formula	space group	system	functional	remark	result
CuCl2(001) slab	-	top Cu atom (originally bonded to 4 Cl) carrying 2 I (the surface has 2 Cl fewer), periodic surface cell, 1.67 nm² in area	r2SCAN+rVV10	a lower magnetic state may exist	Bader charge of the Cu atom 0.80 e; total Bader charge of the ligands -0.38 e; outward displacement of the Cu atom 0.19 Å; length of the Cu atom's shortest bond to the surface 2.26 Å; number of the Cu atom's remaining bonds to the surface 2
rutile tin dioxide	-	copper interstitial	r2SCAN	this charge state isn't settled	Bader charge of the Cu atom (defect charge +3) 1.36 e
3C-silicon carbide	-	copper interstitial	r2SCAN	-	Bader charge of the Cu atom (defect charge +1) 0.33 e
bixbyite indium oxide	Ia-3	copper interstitial	r2SCAN	-	Bader charge of the Cu atom (defect charge +3) 1.21 e; Bader charge of the Cu atom (defect charge +2) 1.03 e; Bader charge of the Cu atom (defect charge +1) 0.61 e
2H-molybdenum diselenide	-	copper interstitial	r2SCAN+rVV10	-	Bader charge of the Cu atom (defect charge +1) 0.43 e